First-principles data

Compound & Symmetry & Case & Method & Result \\
\hline
TaVNb$_{2}$N$_{4}$ & Pmm2, #25 & 1 + 1 superlattice & LDA & mean distance from V to its 6 nearest neighbours 2.123 Å \\
W$_{2}$VCrN$_{4}$ & P2/m, #10 & 1 + 1 superlattice & PBE & mean distance from V to its 6 nearest neighbours 2.119 Å; mean distance from Cr to its 6 nearest neighbours 2.107 Å \\